Calculated properties

Crystal  Space group  Method  Result
UFe6Ga6  Immm  r²SCAN  N(EF) with SOC 0.64 per eV per atom
monoclinic PdInBi3  C2/m, monoclinic  r2SCAN+rVV10  N(EF) with SOC 0.44 per eV per atom
orthorhombic HfTaGa  Ima2, orthorhombic  r²SCAN  N(EF) with SOC 0.35 per eV per atom
Th5Os2Au2  Cmce  r²SCAN  N(EF) with SOC 0.81 per eV per atom
tetragonal YOsPO  P4/nmm, tetragonal  r²SCAN  N(EF) with SOC 0.20 per eV per atom; cohesive energy per atom with spin-orbit coupling (SOC) 6.57 eV per atom
monoclinic Y6Bi3Sb2Se  C2/m, monoclinic  r2SCAN+rVV10  N(EF) with SOC 0.22 per eV per atom
Ca2Au3ZnGa4  P-4m2  r²SCAN  N(EF) with SOC 0.40 per eV per atom
tetragonal Hf2Au3  I4/mmm, tetragonal  r²SCAN  N(EF) with SOC 0.63 per eV per atom
tetragonal Ag2PbCdF8  I-4m2, tetragonal  r²SCAN  N(EF) with SOC 0.23 per eV per atom
tetragonal Ir4PtAl5  P4/mmm, tetragonal  r²SCAN  N(EF) with SOC 0.17 per eV per atom; cohesive energy per atom with spin-orbit coupling (SOC) 5.86 eV per atom
MnAuZn2  I-4m2  r²SCAN  N(EF) with SOC 0.34 per eV per atom
NpCo2  R3m  r²SCAN  N(EF) with SOC 1.47 per eV per atom
rhombohedral CaAu12In6  R-3, rhombohedral  r²SCAN  N(EF) with SOC 0.32 per eV per atom
tetragonal LaIr2Si2N  I4/mmm, tetragonal  r²SCAN  N(EF) with SOC 0.32 per eV per atom; cohesive energy per atom with spin-orbit coupling (SOC) 6.36 eV per atom
tetragonal CeUCu2As2O2  P4mm, tetragonal  r²SCAN  N(EF) with SOC 0.64 per eV per atom
orthorhombic Sr2Ir3Ge5  Ibam, orthorhombic  r²SCAN  N(EF) with SOC 0.38 per eV per atom